Computed values

With r²SCAN+rVV10, we obtain for Ti3FeRu2P3 [Amm2] (remark: the magnetic order is undecided) a net magnetic moment μ of 0.20 Bohr magnetons per atom. With r²SCAN, we obtain for SrPtAl4Si2 [P4/mmm] a net magnetic moment μ of 0.00 Bohr magnetons per atom. With HSE, we obtain for Cs4Ge4O6SeS3 [R3m] a net magnetic moment μ of 0.00 Bohr magnetons per atom. With r²SCANh, we obtain for CsRbLuGaO4 [Pca2_1] a net magnetic moment μ of 0.00 Bohr magnetons per atom. With r²SCAN+rVV10, we obtain for Be3SiS5 [C222_1] a net magnetic moment μ of 0.00 Bohr magnetons per atom. With r²SCAN, we obtain for SnOF2 [C2/c] a net magnetic moment μ of 0.00 Bohr magnetons per atom. Calculations on Sb3Te [R-3m] with r²SCAN yield a net magnetic moment μ of 0.00 Bohr magnetons per atom. Calculations on hexagonal yttrium orthoferrite [P6_3cm] with r²SCAN+U (remark: the magnetic order is undecided) yield a net magnetic moment μ of 0.00 Bohr magnetons per atom. With r²SCAN, we obtain for NaAg7Ta8O24 [R3] a net magnetic moment μ of 0.00 Bohr magnetons per atom. Calculations on Hf2BeB3 [Fmmm] with r²SCAN yield a net magnetic moment μ of 0.00 Bohr magnetons per atom. Calculations on Ca3Hf2N4 [P-3m1] with r²SCAN yield a net magnetic moment μ of 0.00 Bohr magnetons per atom. Calculations on KLuMg6S8 [Fm-3m] with r²SCAN yield a net magnetic moment μ of 0.00 Bohr magnetons per atom. Calculations on KAgZnTe2 [Pnma] with r²SCAN+rVV10 yield a net magnetic moment μ of 0.00 Bohr magnetons per atom. Calculations on HgTi3O7 [Cc] with HSE yield a net magnetic moment μ of 0.00 Bohr magnetons per atom. With HSE06+D3, we obtain for RaSnS3 [Pnma] a net magnetic moment μ of 0.00 Bohr magnetons per atom. Calculations on Ag5CdSi [P4/mmm] with r²SCAN yield a net magnetic moment μ of 0.00 Bohr magnetons per atom. Calculations on NiCu2Al6 [I4/mmm] with r²SCAN yield a net magnetic moment μ of 0.00 Bohr magnetons per atom. Calculations on Cu3Au-type TiZn3 with r²SCAN yield a net magnetic moment μ of 0.00 Bohr magnetons per atom. With r²SCAN+rVV10, we obtain for LaMnTe4 [P4/nmm] a net magnetic moment μ of 0.00 Bohr magnetons per atom. With r²SCAN+rVV10, we obtain for 4H-tin diselenide a net magnetic moment μ of 0.00 Bohr magnetons per atom. Calculations on Ba3NiO4 [P4_2/mmc] with r²SCAN+U yield a net magnetic moment μ of 0.00 Bohr magnetons per atom. With r²SCAN+rVV10, we obtain for LiBeP [R3m] a net magnetic moment μ of 0.00 Bohr magnetons per atom. Calculations on SrPd3O4 [Pm-3n] with r²SCAN yield a net magnetic moment μ of 0.00 Bohr magnetons per atom. With HSE, we obtain for Sc5Ni2Au3Sn3Bi2 [Imm2] a net magnetic moment μ of 0.00 Bohr magnetons per atom.